SbAsSe₃ (Pnma, orthorhombic), neutral V_Sb center, Sb-rich growth conditions; r2SCAN+rVV10; E_form 1.77 eV
layered perovskite rubidium tetrafluoromanganate(II), neutral V_Mn center, Mn-rich growth conditions; r2SCAN+U; E_form 4.74 eV
Pd₄Ca₂As₃ (I-4m2, tetragonal), neutral V_Ca center, Ca-rich growth conditions; DFT-r2SCAN; E_form 3.89 eV
NiY₂S (Cmcm, orthorhombic), neutral V_S center, S-rich growth conditions; DFT-r2SCAN; E_form 4.93 eV